## the reaction AlClI3* → AlClI2* + I* on Al/Rh-terminated RhAl(110)
harmonic transition-state theory on r²SCAN+rVV10//rev-vdW-DF2 results
remark: the same calculation in rev-vdW-DF2 missed its lab check on barriers; the saddle is mainly another motion than the bond's breaking; further bonds break past the saddle
log10 of the forward rate constant in s⁻¹ at 200 °C: 11.2
log10 of the forward rate constant in s⁻¹ at 300 °C: 11.3
log10 of the forward rate constant in s⁻¹ at 400 °C: 11.5

## the reaction SiH3Cl* → SiH3* + Cl* on Si-terminated ZrSi2(021) (axes c < a < b)
harmonic transition-state theory on optB88-vdW//rev-vdW-DF2 results
remark: the same calculation in rev-vdW-DF2 missed its lab check on barriers; DFT didn't follow the whole path
log10 of the forward rate constant in s⁻¹ at 200 °C: 10.4
log10 of the forward rate constant in s⁻¹ at 300 °C: 10.7
log10 of the forward rate constant in s⁻¹ at 400 °C: 10.9
log10 of the reverse rate constant in s⁻¹ at 300 °C, per site at unit coverages: -1.6
log10 of the fraction of gas-phase collisions with the surface that lead to reaction at 300 °C: -1.0

## cyclo[CCHCHCHCHCH]_ads → cyclo[CCCHCHCHCH]_ads + H_ads at the rhodium (111) surface
harmonic transition-state theory on rev-vdW-DF2 results
remark: this method missed its lab check on barriers
log10 of the forward rate constant in s⁻¹ at 200 °C: 4.0
log10 of the forward rate constant in s⁻¹ at 300 °C: 5.8
log10 of the forward rate constant in s⁻¹ at 400 °C: 7.1
log10 of the reverse rate constant in s⁻¹ at 300 °C, per site at unit coverages: 7.3

## reaction CoCp(CO)2* → CoCp(CO)* + CO* on Co(0001)
harmonic transition-state theory on r²SCAN+rVV10//rev-vdW-DF2 results
remark: the same calculation in rev-vdW-DF2 missed its lab check on barriers; its magnetic state may differ from rev-vdW-DF2's
log10 of the forward rate constant in s⁻¹ at 200 °C: 10.9
log10 of the forward rate constant in s⁻¹ at 300 °C: 11.2
log10 of the forward rate constant in s⁻¹ at 400 °C: 11.5
log10 of the reverse rate constant in s⁻¹ at 300 °C, per site at unit coverages: 8.6
log10 of the fraction of gas-phase collisions with the surface that lead to reaction at 300 °C: 0.0

## the reaction CH2C(C)O* → CH2* + CCO* on Ru(10-11)
harmonic transition-state theory on rev-vdW-DF2 results
remark: this method missed its lab check on barriers
log10 of the forward rate constant in s⁻¹ at 200 °C: 7.8
log10 of the forward rate constant in s⁻¹ at 300 °C: 9.0
log10 of the forward rate constant in s⁻¹ at 400 °C: 9.8
log10 of the reverse rate constant in s⁻¹ at 300 °C, per site at unit coverages: 4.2

## CH₂CNH* -> CH₂CN* + H* on IrSi(011) with Si termination, in the b < a < c setting
harmonic transition-state theory on RPBE//rev-vdW-DF2 results
log10 of the forward rate constant in s⁻¹ at 200 °C: -3.2
log10 of the forward rate constant in s⁻¹ at 300 °C: -0.3
log10 of the forward rate constant in s⁻¹ at 400 °C: 1.7
log10 of the reverse rate constant in s⁻¹ at 300 °C, per site at unit coverages: -0.2
log10 of the fraction of gas-phase collisions with the surface that lead to reaction at 300 °C: -5.6

## elementary reaction Ta(NH)F₂* + H* → Ta(NH)F* + HF* on ε-TaN(101̄1) with N termination
harmonic transition-state theory on RPBE//rev-vdW-DF2 results
remark: freeing the products takes more than this barrier; only an estimate, as no saddle converged; a reactant or product has no intact minimum
log10(kf/s⁻¹) at 200 °C, per site at unit coverages: -15.0
log10(kf/s⁻¹) at 300 °C, per site at unit coverages: -9.9
log10(kf/s⁻¹) at 400 °C, per site at unit coverages: -6.3

## loss of one H atom from adsorbed CH₃CH₂CH₂C to the Ir(111) surface, leaving CH₃CH₂CHC* and H*
harmonic transition-state theory on rev-vdW-DF2 results
remark: this method missed its lab check on barriers
log10 of the forward rate constant in s⁻¹ at 200 °C: 6.3
log10 of the forward rate constant in s⁻¹ at 300 °C: 7.4
log10 of the forward rate constant in s⁻¹ at 400 °C: 8.2
log10 of the reverse rate constant in s⁻¹ at 300 °C, per site at unit coverages: 6.7

## SiClCH3* → CH3* + SiCl* on Si-terminated tetragonal MoSi2(112)
harmonic transition-state theory on optB88-vdW//rev-vdW-DF2 results
remark: the same calculation in rev-vdW-DF2 missed its lab check on barriers
log10 of the forward rate constant in s⁻¹ at 200 °C: -1.7
log10 of the forward rate constant in s⁻¹ at 300 °C: 0.8
log10 of the forward rate constant in s⁻¹ at 400 °C: 2.6

## CH₂OH* dissociation to HCHO* + H* on the CoSi(100) surface exposing both Co and Si
harmonic transition-state theory on optB88-vdW//rev-vdW-DF2 results
remark: the same calculation in rev-vdW-DF2 missed its lab check on barriers
log10 of the forward rate constant in s⁻¹ at 200 °C: 7.4
log10 of the forward rate constant in s⁻¹ at 300 °C: 8.4
log10 of the forward rate constant in s⁻¹ at 400 °C: 9.1
log10 of the reverse rate constant in s⁻¹ at 300 °C, per site at unit coverages: 4.5

## CH₃O* dissociation into HCHO* + H* on ScSi(010) (Sc/Si termination, c < a < b setting)
harmonic transition-state theory on optB88-vdW//rev-vdW-DF2 results
remark: the same calculation in rev-vdW-DF2 missed its lab check on barriers
log10 of the forward rate constant in s⁻¹ at 200 °C: 0.6
log10 of the forward rate constant in s⁻¹ at 300 °C: 2.6
log10 of the forward rate constant in s⁻¹ at 400 °C: 4.0
log10 of the reverse rate constant in s⁻¹ at 300 °C, per site at unit coverages: 6.1

## elementary step cyclo-CH(SiI₂)CHCHCHCH* → (Cp)* + SiI₂* on the Si termination of MnP-type RhSi(011) (lattice parameters b < a < c)
harmonic transition-state theory on optB88-vdW//rev-vdW-DF2 results
remark: the same calculation in rev-vdW-DF2 missed its lab check on barriers
log10 of the forward rate constant in s⁻¹ at 200 °C: 2.9
log10 of the forward rate constant in s⁻¹ at 300 °C: 4.8
log10 of the forward rate constant in s⁻¹ at 400 °C: 6.1
log10 of the reverse rate constant in s⁻¹ at 300 °C, per site at unit coverages: 8.4

## CHNH* → HCN* + H* on the Al-terminated Al₃Ti(110) surface
harmonic transition-state theory on optB88-vdW//rev-vdW-DF2 results
remark: the same calculation in rev-vdW-DF2 missed its lab check on barriers
log10 of the forward rate constant in s⁻¹ at 200 °C: 4.3
log10 of the forward rate constant in s⁻¹ at 300 °C: 5.9
log10 of the forward rate constant in s⁻¹ at 400 °C: 7.1
log10 of the reverse rate constant in s⁻¹ at 300 °C, per site at unit coverages: 3.8

## elementary step Al(CH₃CH(CH₂)CH₃)3Cl* + TaCl₄* → Al(CH₃CH(CH₂)CH₃)2Cl* + Ta(CH₃CH(CH₂)CH₃)Cl₄* on the Al termination of Al₃Ta(110)
harmonic transition-state theory on rev-vdW-DF2 results
remark: this method missed its lab check on barriers; the program warned about an electronic state; the surface itself rearranges
log10(kf/s⁻¹) at 200 °C, per site at unit coverages: -11.3
log10(kf/s⁻¹) at 300 °C, per site at unit coverages: -7.3
log10(kf/s⁻¹) at 400 °C, per site at unit coverages: -4.5

## the reaction Mo(NH2)I2* → Mo(NH)I2* + H* on Mo/N-terminated β-Mo2N(001)
harmonic transition-state theory on optB88-vdW//rev-vdW-DF2 results
remark: the same calculation in rev-vdW-DF2 missed its lab check on barriers; the program warned about an electronic state
log10 of the forward rate constant in s⁻¹ at 200 °C: -0.2
log10 of the forward rate constant in s⁻¹ at 300 °C: 2.3
log10 of the forward rate constant in s⁻¹ at 400 °C: 4.0
log10 of the reverse rate constant in s⁻¹ at 300 °C, per site at unit coverages: 0.3

## reaction Mo(cyclo[CCHCHCHCH])(Cp)* → Mo(Cp)* + cyclo[CCHCHCHCH]* on Mo(111)
harmonic transition-state theory on rev-vdW-DF2 results
remark: this method missed its lab check on barriers
log10 of the forward rate constant in s⁻¹ at 200 °C: 5.7
log10 of the forward rate constant in s⁻¹ at 300 °C: 7.0
log10 of the forward rate constant in s⁻¹ at 400 °C: 8.0
log10 of the reverse rate constant in s⁻¹ at 300 °C, per site at unit coverages: 2.4

## OH* → H* + O* on Si-terminated NbSi₂(101̄2)
harmonic transition-state theory on r²SCAN+rVV10//rev-vdW-DF2 results
remark: the same calculation in rev-vdW-DF2 missed its lab check on barriers
log10 of the forward rate constant in s⁻¹ at 200 °C: 3.9
log10 of the forward rate constant in s⁻¹ at 300 °C: 5.5
log10 of the forward rate constant in s⁻¹ at 400 °C: 6.6

## SiH₂Br* → SiH₂* + Br* on the Si-terminated TaSi₂(101̄2) surface
harmonic transition-state theory on RPBE//rev-vdW-DF2 results
log10 of the forward rate constant in s⁻¹ at 200 °C: 10.6
log10 of the forward rate constant in s⁻¹ at 300 °C: 11.0
log10 of the forward rate constant in s⁻¹ at 400 °C: 11.2
log10 of the reverse rate constant in s⁻¹ at 300 °C, per site at unit coverages: 7.4

## the reaction PF* → F* + P* on Si-terminated PtSi(011) (axes b < a < c)
harmonic transition-state theory on rev-vdW-DF2 results
remark: this method missed its lab check on barriers
log10 of the forward rate constant in s⁻¹ at 200 °C: 8.9
log10 of the forward rate constant in s⁻¹ at 300 °C: 9.5
log10 of the forward rate constant in s⁻¹ at 400 °C: 9.9
log10 of the reverse rate constant in s⁻¹ at 300 °C, per site at unit coverages: -1.5

## dissociation step *CHCHC → *C₂H₂ + *C on the (111) facet of NiSi terminated by both Ni and Si
harmonic transition-state theory on optB88-vdW//rev-vdW-DF2 results
remark: the same calculation in rev-vdW-DF2 missed its lab check on barriers; the surface itself rearranges; a much lower path may exist
log10 of the forward rate constant in s⁻¹ at 200 °C: -5.6
log10 of the forward rate constant in s⁻¹ at 300 °C: -2.3
log10 of the forward rate constant in s⁻¹ at 400 °C: 0.0
log10 of the reverse rate constant in s⁻¹ at 300 °C, per site at unit coverages: 0.3

## SiF₃CH₃* → CH₃* + SiF₃* reaction on nickel-terminated δ-Ni₂Si(100) (axes b < a < c)
harmonic transition-state theory on optB88-vdW//rev-vdW-DF2 results
remark: the same calculation in rev-vdW-DF2 missed its lab check on barriers
log10 of the forward rate constant in s⁻¹ at 200 °C: 3.0
log10 of the forward rate constant in s⁻¹ at 300 °C: 4.5
log10 of the forward rate constant in s⁻¹ at 400 °C: 5.5
log10 of the reverse rate constant in s⁻¹ at 300 °C, per site at unit coverages: 4.5
log10 of the fraction of gas-phase collisions with the surface that lead to reaction at 300 °C: -7.2

## the reaction SiCl2I* → SiCl2* + I* on Si-terminated tetragonal WSi2(112)
harmonic transition-state theory on optB88-vdW//rev-vdW-DF2 results
remark: the same calculation in rev-vdW-DF2 missed its lab check on barriers; the saddle has no imaginary mode on a rigid slab; the surface itself rearranges
log10 of the forward rate constant in s⁻¹ at 200 °C: 10.0
log10 of the forward rate constant in s⁻¹ at 300 °C: 10.4
log10 of the forward rate constant in s⁻¹ at 400 °C: 10.7
log10 of the reverse rate constant in s⁻¹ at 300 °C, per site at unit coverages: 6.9

## CH₃CH(CH₂)CH₃ transfer from adsorbed Al(CH₃CH(CH₂)CH₃)Br to the Al/Sc-terminated Al₃Sc(111) surface leaving adsorbed AlBr
harmonic transition-state theory on optB88-vdW//rev-vdW-DF2 results
remark: the same calculation in rev-vdW-DF2 missed its lab check on barriers
log10 of the forward rate constant in s⁻¹ at 200 °C: 0.1
log10 of the forward rate constant in s⁻¹ at 300 °C: 2.3
log10 of the forward rate constant in s⁻¹ at 400 °C: 3.8
log10 of the reverse rate constant in s⁻¹ at 300 °C, per site at unit coverages: 6.5

## CH₂C(O)CHNCHO(ads) → OCHNCHCO(ads) + CH₂(ads) on Cu(111)
harmonic transition-state theory on RPBE//rev-vdW-DF2 results
log10 of the forward rate constant in s⁻¹ at 200 °C: -0.5
log10 of the forward rate constant in s⁻¹ at 300 °C: 1.9
log10 of the forward rate constant in s⁻¹ at 400 °C: 3.7
log10 of the reverse rate constant in s⁻¹ at 300 °C, per site at unit coverages: 11.2

## Al(C₂H₅)₂* + RuF₅* → Al(C₂H₅)₂F* + RuF₄* on RuAl(100) (Al termination)
harmonic transition-state theory on r²SCAN+rVV10//rev-vdW-DF2 results
remark: the same calculation in rev-vdW-DF2 missed its lab check on barriers; a lower minimum lies just before the saddle
log10(kf/s⁻¹) at 200 °C, per site at unit coverages: 9.8
log10(kf/s⁻¹) at 300 °C, per site at unit coverages: 10.5
log10(kf/s⁻¹) at 400 °C, per site at unit coverages: 11.0

## formation of SiClF* and an adsorbed chlorine atom from SiCl₂F* on silicon-terminated C49-type TiSi₂(021) (Miller indices for a < c < b)
harmonic transition-state theory on r²SCAN+rVV10//rev-vdW-DF2 results
remark: the same calculation in rev-vdW-DF2 missed its lab check on barriers; the barrier may be too low, as DFT didn't follow the whole path
log10 of the forward rate constant in s⁻¹ at 200 °C: 6.5
log10 of the forward rate constant in s⁻¹ at 300 °C: 7.6
log10 of the forward rate constant in s⁻¹ at 400 °C: 8.4
log10 of the reverse rate constant in s⁻¹ at 300 °C, per site at unit coverages: 2.5

## the reaction WCl6* + Al* → WCl5* + AlCl* on W(110)
harmonic transition-state theory on r²SCAN+rVV10//rev-vdW-DF2 results
remark: the same calculation in rev-vdW-DF2 missed its lab check on barriers; a lower minimum lies just before the saddle; the saddle is mainly another motion than the bond's breaking; further bonds break past the saddle
log10(kf/s⁻¹) at 200 °C, per site at unit coverages: 12.0
log10(kf/s⁻¹) at 300 °C, per site at unit coverages: 12.1
log10(kf/s⁻¹) at 400 °C, per site at unit coverages: 12.1

## reaction Co(CH3CH(CH3)NCHCHNC(CH3)CH3)(iPr-dad)* → Co(iPr-dad)* + CH3CH(CH3)NCHCHNC(CH3)CH3* on Al/Co-terminated CoAl(110), iPr-dad: 1,4-diisopropyl-1,4-diazabutadiene
harmonic transition-state theory on r²SCAN+rVV10//rev-vdW-DF2 results
remark: the same calculation in rev-vdW-DF2 missed its lab check on barriers; the program warned about an electronic state; the energy of spin polarization is rev-vdW-DF2's; the barrier may be far too high, as the path may not begin at the reactant's lowest pose; the slab's lower magnetic state isn't used
log10 of the forward rate constant in s⁻¹ at 200 °C: -4.9
log10 of the forward rate constant in s⁻¹ at 300 °C: -1.8
log10 of the forward rate constant in s⁻¹ at 400 °C: 0.4

## loss of one H atom from adsorbed CH₂C(C)C to the Ni(111) surface, leaving CHC(C)C* and H*
harmonic transition-state theory on optB88-vdW//rev-vdW-DF2 results
remark: the same calculation in rev-vdW-DF2 missed its lab check on barriers
log10 of the forward rate constant in s⁻¹ at 200 °C: 2.6
log10 of the forward rate constant in s⁻¹ at 300 °C: 4.3
log10 of the forward rate constant in s⁻¹ at 400 °C: 5.6
log10 of the reverse rate constant in s⁻¹ at 300 °C, per site at unit coverages: 8.4